Relaxed structures from a DFT study of SiH3N(CH3)2 adsorbed on Si-terminated Mo3Si(110) precovered with 3.7 PF3 per nm²

They can include metastable forms and reference structures, such as a clean host or a free molecule. Learned potentials proposed many of the starting structures, and made any amorphous part.

A slab (C2F15H9Mo48NP5Si25), relaxed in rev-vdW-DF2 with the first 32 atoms held:
105
Lattice="11.9807 0 0 -3.9936 11.2955 0 0 0 25" pbc="T T F"
Si 5.99 0 6
Si 9.984 1.412 6
Si 1.997 2.824 6
Si 5.99 4.236 6
Si -1.997 5.648 6
Si 1.997 7.06 6
Si 5.99 8.472 6
Si -1.997 9.884 6
Mo 0.499 0.706 6.865
Mo 3.494 0.706 6.865
Mo -0.499 3.53 6.865
Mo 8.486 3.53 6.865
Mo 4.493 6.354 6.865
Mo 7.488 6.354 6.865
Mo 0.499 9.178 6.865
Mo 3.494 9.178 6.865
Mo 7.987 0.706 7.729
Mo 5.99 2.118 7.729
Mo 3.994 3.53 7.729
Mo 1.997 4.942 7.729
Mo 0 6.354 7.729
Mo -1.997 7.766 7.729
Mo 7.987 9.178 7.729
Mo 5.99 10.589 7.729
Mo 1.498 2.118 8.594
Mo 10.483 2.118 8.594
Mo 6.489 4.942 8.594
Mo 9.485 4.942 8.594
Mo 2.496 7.766 8.594
Mo 5.491 7.766 8.594
Mo -1.498 10.589 8.594
Mo 1.498 10.589 8.594
Si 3.99 1.415 9.446
Si 7.983 2.839 9.422
Si -0.008 4.229 9.441
Si 3.99 5.654 9.439
Si 7.989 7.054 9.447
Si 0.01 8.472 9.438
Si -3.979 11.294 9.418
Si 4.005 9.901 9.455
Mo 9.443 0.648 10.315
Mo 6.539 0.79 10.315
Mo 5.39 3.483 10.306
Mo 2.524 3.615 10.319
Mo 1.444 6.28 10.3
Mo -1.429 6.413 10.311
Mo -2.506 9.066 10.297
Mo 6.55 9.25 10.313
Mo 2 0.694 11.149
Mo -0.01 2.101 11.107
Mo 9.976 3.512 11.13
Mo 5.984 6.357 11.15
Mo 4.003 7.787 11.138
Mo 2.013 9.191 11.137
Mo 0.005 10.586 11.149
Mo 7.974 4.94 11.155
Mo 7.588 2.226 12.024
Mo 7.558 10.707 12.011
Mo 3.592 5.084 12.247
Mo -0.399 7.9 12.243
Mo 4.397 1.978 12.262
Mo 0.39 4.789 12.283
Mo 8.382 7.632 12.26
Mo 4.465 10.557 12.3
Si 2.04 2.902 12.646
Si -1.944 5.72 12.634
Si 1.949 6.989 12.638
Si -2.09 9.798 12.643
Si 6.054 0.063 12.659
Si 5.946 4.115 12.658
Si 6.022 8.56 12.665
Si 10.008 1.444 12.819
H 0.65 5.245 13.938
H 0.631 1.093 14.386
Si -0.4 3.803 14.462
P 4.116 1.659 14.61
N 10.714 2.053 14.569
P 3.848 5.416 14.596
P 8.132 7.278 14.605
P -0.18 8.259 14.595
P 4.212 10.293 14.641
F 3.51 0.26 15.039
F 7.096 6.156 15.018
F 4.514 6.777 15.023
F 0.946 9.271 15.035
H 11.316 0.056 15.058
C -0.245 1.072 15.05
H -1.49 4.567 15.145
H 8.793 2.738 15.204
F 3.452 9.025 15.176
F 7.423 0.054 15.535
F 3.084 2.507 15.481
F 4.782 4.505 15.505
F 9.294 6.724 15.535
F -1.323 8.922 15.479
F 5.305 1.715 15.643
C 9.655 2.192 15.613
H 0.584 3.515 15.554
F 2.623 5.458 15.595
F 0.176 7.098 15.608
F 7.647 8.412 15.595
F 5.465 10.164 15.618
H 9.337 1.207 15.963
H 0.078 1.336 16.068
H 10.053 2.751 16.474

A slab (C2F15H9Mo48NP5Si25), relaxed in rev-vdW-DF2 with the first 32 atoms held:
105
Lattice="11.9807 0 0 -3.9936 11.2955 0 0 0 25" pbc="T T F"
Si 5.99 0 6
Si 9.984 1.412 6
Si 1.997 2.824 6
Si 5.99 4.236 6
Si -1.997 5.648 6
Si 1.997 7.06 6
Si 5.99 8.472 6
Si -1.997 9.884 6
Mo 0.499 0.706 6.865
Mo 3.494 0.706 6.865
Mo -0.499 3.53 6.865
Mo 8.486 3.53 6.865
Mo 4.493 6.354 6.865
Mo 7.488 6.354 6.865
Mo 0.499 9.178 6.865
Mo 3.494 9.178 6.865
Mo 7.987 0.706 7.729
Mo 5.99 2.118 7.729
Mo 3.994 3.53 7.729
Mo 1.997 4.942 7.729
Mo 0 6.354 7.729
Mo -1.997 7.766 7.729
Mo 7.987 9.178 7.729
Mo 5.99 10.589 7.729
Mo 1.498 2.118 8.594
Mo 10.483 2.118 8.594
Mo 6.489 4.942 8.594
Mo 9.485 4.942 8.594
Mo 2.496 7.766 8.594
Mo 5.491 7.766 8.594
Mo -1.498 10.589 8.594
Mo 1.498 10.589 8.594
Si 0.01 0.002 9.421
Si 3.996 1.408 9.443
Si 7.986 2.835 9.424
Si 0.001 4.237 9.443
Si 3.99 5.66 9.44
Si 7.982 7.059 9.444
Si 0.012 8.471 9.441
Si 3.998 9.891 9.434
Mo 9.429 0.629 10.312
Mo 6.54 0.789 10.32
Mo 5.399 3.481 10.308
Mo 2.559 3.599 10.301
Mo 1.439 6.272 10.334
Mo -1.455 6.433 10.304
Mo -2.512 9.071 10.307
Mo 6.55 9.253 10.318
Mo 2.003 0.693 11.144
Mo 0.003 2.118 11.139
Mo 9.984 3.532 11.145
Mo 5.983 6.358 11.15
Mo 3.998 7.786 11.143
Mo 2.013 9.19 11.142
Mo 0.006 10.584 11.146
Mo 7.974 4.944 11.153
Mo 7.58 2.242 12.022
Mo 7.572 10.716 12.018
Mo 0.385 4.776 12.163
Mo 4.43 1.984 12.263
Mo 3.584 5.093 12.252
Mo 8.377 7.66 12.265
Mo -0.396 7.897 12.253
Mo 4.435 10.514 12.293
Si 2.087 2.904 12.619
Si -1.951 5.752 12.63
Si 1.948 6.999 12.649
Si 6.049 0.045 12.668
Si 9.954 1.364 12.687
Si 5.942 4.136 12.664
Si 6.009 8.549 12.666
Si -2.077 9.808 12.657
H 0.32 4.26 14.108
P 4.3 1.699 14.618
P 3.751 5.499 14.597
P 8.117 7.493 14.625
P -0.101 8.232 14.589
P 4.496 10.662 14.646
H 0.945 1.539 14.654
F 4.121 6.97 15.047
F 1.13 9.114 15.037
F 3.739 0.309 15.133
H 10.007 4.551 15.127
F 6.939 6.577 15.154
Si -0.617 3.987 15.315
F 7.995 0.67 15.397
F 5.866 10.515 15.431
F 3.329 2.582 15.52
F 4.826 4.778 15.517
F 7.854 8.747 15.547
F -1.167 8.976 15.502
F 3.687 9.624 15.516
C 0.38 1.416 15.59
F 5.55 1.8 15.574
N -0.804 2.277 15.577
F 2.519 5.299 15.571
F 9.23 6.837 15.554
F 0.154 7.02 15.579
H 0.072 0.361 15.657
H 1.056 1.633 16.44
H 0.103 4.641 16.446
H 9.402 2.627 16.696
C 10.352 2.079 16.786
H 10.121 1.014 16.906
H 10.874 2.417 17.704

A slab (C2F15H9Mo48NP5Si25), relaxed in rev-vdW-DF2 with the first 32 atoms held:
105
Lattice="11.9807 0 0 -3.9936 11.2955 0 0 0 25" pbc="T T F"
Si 5.99 0 6
Si 9.984 1.412 6
Si 1.997 2.824 6
Si 5.99 4.236 6
Si -1.997 5.648 6
Si 1.997 7.06 6
Si 5.99 8.472 6
Si -1.997 9.884 6
Mo 0.499 0.706 6.865
Mo 3.494 0.706 6.865
Mo -0.499 3.53 6.865
Mo 8.486 3.53 6.865
Mo 4.493 6.354 6.865
Mo 7.488 6.354 6.865
Mo 0.499 9.178 6.865
Mo 3.494 9.178 6.865
Mo 7.987 0.706 7.729
Mo 5.99 2.118 7.729
Mo 3.994 3.53 7.729
Mo 1.997 4.942 7.729
Mo 0 6.354 7.729
Mo -1.997 7.766 7.729
Mo 7.987 9.178 7.729
Mo 5.99 10.589 7.729
Mo 1.498 2.118 8.594
Mo 10.483 2.118 8.594
Mo 6.489 4.942 8.594
Mo 9.485 4.942 8.594
Mo 2.496 7.766 8.594
Mo 5.491 7.766 8.594
Mo -1.498 10.589 8.594
Mo 1.498 10.589 8.594
Si 3.996 1.415 9.432
Si 7.997 2.828 9.426
Si 0.002 4.229 9.445
Si 3.993 5.658 9.427
Si 7.986 7.057 9.434
Si -0.004 8.478 9.438
Si 3.987 9.883 9.444
Si -3.986 11.293 9.438
Mo 9.463 0.604 10.309
Mo 6.551 0.78 10.321
Mo 5.43 3.444 10.306
Mo 2.545 3.614 10.322
Mo 1.409 6.299 10.31
Mo -1.415 6.409 10.309
Mo -2.553 9.096 10.322
Mo 6.514 9.273 10.311
Mo 2.01 0.718 11.143
Mo 7.994 4.944 11.139
Mo 5.99 6.362 11.137
Mo 1.986 9.174 11.15
Mo 0.008 10.606 11.143
Mo 0.002 2.107 11.151
Mo 9.991 3.517 11.157
Mo 3.98 7.769 11.156
Mo 7.576 2.236 12.025
Mo 3.576 5.064 12.031
Mo 8.398 7.643 12.056
Mo 4.436 2.035 12.305
Mo 0.419 4.796 12.258
Mo -0.419 7.9 12.262
Mo 4.382 10.466 12.255
Mo 7.592 10.712 12.259
Si 5.946 4.175 12.642
Si -2.031 9.832 12.643
Si 6.011 0.071 12.67
Si 9.905 1.321 12.668
Si 2.06 2.868 12.671
Si -1.942 5.744 12.651
Si 1.939 6.957 12.668
Si 6.06 8.555 12.657
P 0.249 4.445 14.617
P -0.318 8.24 14.624
P 4.105 10.217 14.612
P 7.902 10.925 14.619
P 4.585 2.23 14.663
H 6.801 5.661 14.784
H 7.975 6.999 14.843
F 1.176 0.45 15.111
F -0.182 2.998 15.092
F 2.924 9.279 15.094
F 0.067 9.69 15.125
F 5.987 2.253 15.396
F 3.974 3.484 15.406
H 4.46 6.481 15.43
F 10.845 0.373 15.544
F -0.826 5.213 15.504
C 7.485 6.197 15.458
F 0.718 7.466 15.543
F 5.219 9.534 15.514
F 8.101 9.66 15.541
F 7.814 0.143 15.567
F 3.908 1.12 15.557
F 1.469 4.644 15.594
F -1.579 8.026 15.552
H 8.29 5.497 15.758
N 6.778 6.736 16.589
Si 5.073 6.503 16.796
H 8.356 7.929 17.336
H 4.719 5.221 17.488
H 4.54 7.627 17.617
C 7.625 7.182 17.685
H 8.188 6.342 18.135
H 7.016 7.649 18.471

A slab (C2F15H9Mo48NP5Si25), relaxed in rev-vdW-DF2 with the first 32 atoms held:
105
Lattice="11.9807 0 0 -3.9936 11.2955 0 0 0 25" pbc="T T F"
Si 5.99 0 6
Si 9.984 1.412 6
Si 1.997 2.824 6
Si 5.99 4.236 6
Si -1.997 5.648 6
Si 1.997 7.06 6
Si 5.99 8.472 6
Si -1.997 9.884 6
Mo 0.499 0.706 6.865
Mo 3.494 0.706 6.865
Mo -0.499 3.53 6.865
Mo 8.486 3.53 6.865
Mo 4.493 6.354 6.865
Mo 7.488 6.354 6.865
Mo 0.499 9.178 6.865
Mo 3.494 9.178 6.865
Mo 7.987 0.706 7.729
Mo 5.99 2.118 7.729
Mo 3.994 3.53 7.729
Mo 1.997 4.942 7.729
Mo 0 6.354 7.729
Mo -1.997 7.766 7.729
Mo 7.987 9.178 7.729
Mo 5.99 10.589 7.729
Mo 1.498 2.118 8.594
Mo 10.483 2.118 8.594
Mo 6.489 4.942 8.594
Mo 9.485 4.942 8.594
Mo 2.496 7.766 8.594
Mo 5.491 7.766 8.594
Mo -1.498 10.589 8.594
Mo 1.498 10.589 8.594
Si 4.003 1.427 9.427
Si 8 2.835 9.421
Si -0.006 4.237 9.442
Si 3.99 5.656 9.427
Si 0.004 8.475 9.443
Si 3.998 9.88 9.441
Si -3.991 11.286 9.432
Si 7.98 7.051 9.46
Mo 9.474 0.592 10.304
Mo 6.552 0.791 10.289
Mo 5.417 3.487 10.319
Mo 2.533 3.615 10.312
Mo 1.43 6.292 10.323
Mo -1.446 6.431 10.314
Mo -2.545 9.098 10.305
Mo 6.546 9.232 10.32
Mo 2.011 0.71 11.118
Mo -0.017 2.105 11.134
Mo 2.014 9.188 11.14
Mo 0.015 10.604 11.137
Mo 9.976 3.517 11.151
Mo 7.973 4.93 11.159
Mo 5.975 6.326 11.192
Mo 3.993 7.754 11.156
Mo 7.556 2.238 12.014
Mo 4.418 2.033 12.218
Mo 3.592 5.042 12.201
Mo 7.611 10.757 12.237
Mo 0.404 4.816 12.265
Mo 8.409 7.624 12.263
Mo -0.357 7.961 12.258
Mo 4.399 10.464 12.269
Si 6.041 0.105 12.634
Si 1.982 2.851 12.618
Si -1.92 5.734 12.624
Si 6.062 8.562 12.649
Si -2.056 9.816 12.61
Si 9.881 1.333 12.655
Si 1.963 6.967 12.665
Si 6.03 4.196 12.81
H 4.511 1.815 14.014
H 3.44 5.037 14.004
Si 3.975 3.438 14.236
P -0.007 8.694 14.523
P 0.27 4.667 14.636
P 8.296 7.162 14.582
P 4.234 10.13 14.62
P -3.97 11.228 14.562
F 1.117 9.796 14.749
N 5.619 4.064 14.836
F 1.324 0.775 14.906
H 6.616 2.192 14.934
F 8.132 5.62 14.982
H 5.098 6.123 15.068
F 3.527 8.789 15.092
F 0.034 3.231 15.256
F 11.009 0.803 15.44
F -1.082 9.498 15.373
H 3.213 3.199 15.496
F -0.876 5.371 15.476
F 7.089 7.677 15.481
C 6.429 3.066 15.572
F 1.462 5.098 15.589
F -2.56 7.463 15.645
F 5.484 9.975 15.578
F 8.242 10.097 15.639
F 3.445 11.135 15.567
C 5.371 5.261 15.689
F 0.467 7.736 15.691
H 7.392 3.508 15.863
H 6.264 5.498 16.271
H 4.544 5.053 16.39
H 5.893 2.737 16.479

A slab (C2F15H9Mo48NP5Si25), relaxed in rev-vdW-DF2 with the first 32 atoms held:
105
Lattice="11.9807 0 0 -3.9936 11.2955 0 0 0 27.5" pbc="T T F"
Si 5.99 0 6
Si 9.984 1.412 6
Si 1.997 2.824 6
Si 5.99 4.236 6
Si -1.997 5.648 6
Si 1.997 7.06 6
Si 5.99 8.472 6
Si -1.997 9.884 6
Mo 0.499 0.706 6.865
Mo 3.494 0.706 6.865
Mo -0.499 3.53 6.865
Mo 8.486 3.53 6.865
Mo 4.493 6.354 6.865
Mo 7.488 6.354 6.865
Mo 0.499 9.178 6.865
Mo 3.494 9.178 6.865
Mo 7.987 0.706 7.729
Mo 5.99 2.118 7.729
Mo 3.994 3.53 7.729
Mo 1.997 4.942 7.729
Mo 0 6.354 7.729
Mo -1.997 7.766 7.729
Mo 7.987 9.178 7.729
Mo 5.99 10.589 7.729
Mo 1.498 2.118 8.594
Mo 10.483 2.118 8.594
Mo 6.489 4.942 8.594
Mo 9.485 4.942 8.594
Mo 2.496 7.766 8.594
Mo 5.491 7.766 8.594
Mo -1.498 10.589 8.594
Mo 1.498 10.589 8.594
Si 3.997 1.416 9.433
Si 7.997 2.828 9.427
Si 0.001 4.228 9.445
Si 3.994 5.659 9.428
Si 7.984 7.056 9.429
Si -0.004 8.477 9.437
Si 3.986 9.882 9.445
Si -3.988 11.294 9.437
Mo 9.46 0.604 10.31
Mo 6.552 0.78 10.322
Mo 5.432 3.446 10.31
Mo 2.545 3.613 10.322
Mo 1.41 6.298 10.31
Mo -1.412 6.407 10.311
Mo -2.554 9.098 10.317
Mo 6.512 9.276 10.311
Mo 2.008 0.718 11.143
Mo 7.995 4.943 11.14
Mo 5.989 6.361 11.139
Mo 0.007 10.604 11.143
Mo 0 2.104 11.15
Mo 9.99 3.516 11.157
Mo 3.978 7.768 11.159
Mo 1.984 9.173 11.151
Mo 7.576 2.235 12.03
Mo 3.575 5.062 12.029
Mo 8.399 7.643 12.026
Mo 4.438 2.039 12.308
Mo 0.415 4.79 12.254
Mo -0.424 7.898 12.263
Mo 4.378 10.458 12.255
Mo 7.588 10.706 12.264
Si -2.031 9.835 12.64
Si 6.009 0.072 12.671
Si 9.904 1.317 12.671
Si 2.06 2.865 12.67
Si 5.951 4.181 12.653
Si -1.949 5.747 12.659
Si 1.933 6.952 12.671
Si 6.068 8.551 12.659
P 0.252 4.404 14.606
P -0.373 8.219 14.63
P 4.077 10.168 14.611
P 7.875 10.853 14.634
P 4.581 2.24 14.664
F -0.194 2.954 15.065
F 2.84 9.289 15.067
F 1.137 0.369 15.167
F -0.027 9.669 15.161
F 5.974 2.161 15.411
F 4.058 3.537 15.406
F -0.798 5.171 15.519
F -1.643 7.959 15.528
F 5.141 9.399 15.506
F 8.058 9.566 15.526
F 7.849 0.088 15.589
F 10.797 0.276 15.556
F 3.819 1.18 15.553
F 1.488 4.566 15.573
F 0.668 7.453 15.55
H 3.872 6.408 16.875
H 2.656 2.994 17.887
H 0.463 4.158 18.175
Si 3.18 6.47 18.203
H 2.145 7.54 18.2
H 4.149 3.879 18.289
N 2.373 4.985 18.55
C 3.1 3.73 18.584
H 0.463 5.833 18.789
C 0.965 4.861 18.868
H 4.236 6.791 19.217
H 3.092 3.283 19.596
H 0.814 4.476 19.895

A slab (C2F15H9Mo48NP5Si25), relaxed in rev-vdW-DF2 with the first 32 atoms held:
105
Lattice="11.9807 0 0 -3.9936 11.2955 0 0 0 27.5" pbc="T T F"
Si 5.99 0 6
Si 9.984 1.412 6
Si 1.997 2.824 6
Si 5.99 4.236 6
Si -1.997 5.648 6
Si 1.997 7.06 6
Si 5.99 8.472 6
Si -1.997 9.884 6
Mo 0.499 0.706 6.865
Mo 3.494 0.706 6.865
Mo -0.499 3.53 6.865
Mo 8.486 3.53 6.865
Mo 4.493 6.354 6.865
Mo 7.488 6.354 6.865
Mo 0.499 9.178 6.865
Mo 3.494 9.178 6.865
Mo 7.987 0.706 7.729
Mo 5.99 2.118 7.729
Mo 3.994 3.53 7.729
Mo 1.997 4.942 7.729
Mo 0 6.354 7.729
Mo -1.997 7.766 7.729
Mo 7.987 9.178 7.729
Mo 5.99 10.589 7.729
Mo 1.498 2.118 8.594
Mo 10.483 2.118 8.594
Mo 6.489 4.942 8.594
Mo 9.485 4.942 8.594
Mo 2.496 7.766 8.594
Mo 5.491 7.766 8.594
Mo -1.498 10.589 8.594
Mo 1.498 10.589 8.594
Si 3.996 1.416 9.434
Si 7.998 2.828 9.428
Si 0.001 4.228 9.445
Si 3.994 5.659 9.427
Si 7.984 7.056 9.432
Si -0.004 8.477 9.437
Si 3.987 9.882 9.445
Si -3.987 11.294 9.438
Mo 9.462 0.604 10.311
Mo 6.552 0.78 10.322
Mo 5.43 3.444 10.306
Mo 2.545 3.614 10.322
Mo 1.41 6.298 10.311
Mo -1.411 6.408 10.309
Mo -2.553 9.097 10.317
Mo 6.512 9.276 10.312
Mo 2.009 0.718 11.144
Mo 7.995 4.944 11.14
Mo 5.99 6.361 11.141
Mo 0.007 10.605 11.144
Mo 0.001 2.105 11.151
Mo 9.992 3.517 11.16
Mo 3.978 7.769 11.16
Mo 1.984 9.173 11.152
Mo 7.576 2.235 12.028
Mo 3.576 5.064 12.028
Mo 8.403 7.642 12.033
Mo 4.44 2.044 12.313
Mo 0.417 4.792 12.258
Mo -0.424 7.899 12.265
Mo 4.378 10.461 12.256
Mo 7.589 10.707 12.264
Si 5.951 4.181 12.646
Si -2.032 9.835 12.641
Si 6.008 0.075 12.671
Si 9.905 1.318 12.671
Si 2.061 2.866 12.671
Si -1.943 5.745 12.655
Si 1.935 6.954 12.673
Si 6.069 8.551 12.659
P 0.259 4.419 14.614
P -0.372 8.226 14.634
P 4.074 10.189 14.613
P 7.879 10.872 14.63
P 4.584 2.257 14.672
F -0.192 2.972 15.075
H 6.976 4.79 15.068
H 8.275 6.004 15.105
F 2.845 9.306 15.077
F 1.14 0.396 15.15
F -0.044 9.681 15.162
F 5.98 2.17 15.41
F 4.079 3.567 15.403
F -0.797 5.191 15.518
F -1.643 7.953 15.529
F 5.143 9.431 15.513
F 8.076 9.589 15.529
F 7.842 0.115 15.581
F 10.803 0.292 15.556
F 3.815 1.214 15.572
F 1.489 4.588 15.584
F 0.676 7.474 15.557
H 8.572 4.353 15.745
C 7.826 5.159 15.681
H 5.453 6.181 16.359
H 6.656 7.497 16.471
C 6.313 6.556 16.944
N 7.367 5.554 16.987
H 5.958 6.788 17.958
H 9.04 4.033 18.277
Si 8.349 5.347 18.407
H 9.391 6.412 18.587
H 7.441 5.385 19.588

A slab (F15Mo48P5Si24), relaxed in rev-vdW-DF2 with the first 32 atoms held:
92
Lattice="11.9807 0 0 -3.9936 11.2955 0 0 0 25" pbc="T T F"
Si 5.99 0 6
Si 9.984 1.412 6
Si 1.997 2.824 6
Si 5.99 4.236 6
Si -1.997 5.648 6
Si 1.997 7.06 6
Si 5.99 8.472 6
Si -1.997 9.884 6
Mo 0.499 0.706 6.865
Mo 3.494 0.706 6.865
Mo -0.499 3.53 6.865
Mo 8.486 3.53 6.865
Mo 4.493 6.354 6.865
Mo 7.488 6.354 6.865
Mo 0.499 9.178 6.865
Mo 3.494 9.178 6.865
Mo 7.987 0.706 7.729
Mo 5.99 2.118 7.729
Mo 3.994 3.53 7.729
Mo 1.997 4.942 7.729
Mo 0 6.354 7.729
Mo -1.997 7.766 7.729
Mo 7.987 9.178 7.729
Mo 5.99 10.589 7.729
Mo 1.498 2.118 8.594
Mo 10.483 2.118 8.594
Mo 6.489 4.942 8.594
Mo 9.485 4.942 8.594
Mo 2.496 7.766 8.594
Mo 5.491 7.766 8.594
Mo -1.498 10.589 8.594
Mo 1.498 10.589 8.594
Si 0.013 0.001 9.448
Si 3.988 1.406 9.422
Si 8.003 2.826 9.422
Si -0.01 4.24 9.444
Si 3.99 5.66 9.424
Si -0.006 8.481 9.449
Si 4.002 9.877 9.443
Si 7.985 7.058 9.46
Mo 9.472 0.599 10.309
Mo 6.585 0.773 10.3
Mo 5.422 3.434 10.297
Mo 2.524 3.639 10.309
Mo 1.397 6.305 10.31
Mo -1.462 6.433 10.325
Mo -2.545 9.106 10.323
Mo 6.551 9.242 10.315
Mo 2.019 0.735 11.148
Mo 7.972 4.915 11.141
Mo 2.002 9.187 11.139
Mo 0.02 10.624 11.142
Mo 0.006 2.124 11.152
Mo 9.98 3.516 11.161
Mo 5.977 6.329 11.153
Mo 3.983 7.755 11.152
Mo 4.457 2.067 12.118
Mo 7.549 2.208 12.061
Mo 3.561 5.033 12.063
Mo 7.61 10.742 12.248
Mo 0.416 4.818 12.264
Mo 8.356 7.57 12.261
Mo -0.384 7.946 12.253
Mo 4.4 10.463 12.257
Si 6.033 0.094 12.649
Si 6.042 8.567 12.637
Si -2.054 9.804 12.634
Si 9.902 1.328 12.662
Si 2.069 2.889 12.668
Si 5.931 4.153 12.665
Si -1.92 5.726 12.656
Si 1.952 6.96 12.656
P 0.4 4.582 14.635
P 7.929 6.932 14.557
P -0.04 8.543 14.563
P 4.141 10.253 14.619
P 8.001 11.114 14.592
F 7.511 5.418 14.797
F 0.663 9.944 14.81
F 1.325 0.621 14.978
F 3.258 9.03 15.09
F -0.085 3.19 15.203
F 6.722 7.55 15.382
F 7.464 0.083 15.504
F 11.012 0.673 15.49
F 1.714 4.73 15.498
F 0.888 7.705 15.534
F -0.542 5.462 15.555
F -1.209 8.784 15.593
F 8.196 9.92 15.605
F 5.349 9.962 15.594
F 8.995 6.988 15.712
